According to DFT-LDA, lanthanum lutetium oxide (P3m1) has a ΔHf of -3.9 eV/atom.

According to SevenNet-0 (machine-learned potential), CrTiZrN3 (Imm2) has a ΔHf of -1.3 eV/atom.

According to r²SCAN, C14 TiZn2 (P63/mmc) (remark: doubtful: it includes the strain energy of another functional's geometry) has a ΔHf of -0.2 eV/atom.

According to WC, BaCrSTe (Pmm2) has a ΔHf of -1.1 eV/atom.

At the rSCAN level, Cu2SbBr (P3m1) (remark: doubtful: it includes the strain energy of another functional's geometry) shows a ΔHf of -0.1 eV/atom.

At the GGA-PBE level, CaZnO2 (P-4m2) shows a ΔHf of -2.2 eV/atom.

At the PBE+D3(BJ)-ATM level, ScOBiS2 (P4/nmm) shows a ΔHf of -1.7 eV/atom.

At the GGA-PBE level, Te3MoO12 (P4/mmm) shows a ΔHf of -0.5 eV/atom.

At the WC level, FeNi2O3 (P-3m1) (remark: doubtful: it includes the strain energy of another functional's geometry) shows a ΔHf of -0.6 eV/atom.

According to PBE+D3(BJ), ZrMoSe2Te2 (Cm) has a ΔHf of -0.7 eV/atom.

According to PET-OMat-S (machine-learned potential), ordered GeS0.5Se0.5 (Pmm2) has a ΔHf of -0.2 eV/atom.

At the GGA-PBEsol level, Cu2CoNi (I-4m2) shows a ΔHf of 0.1 eV/atom.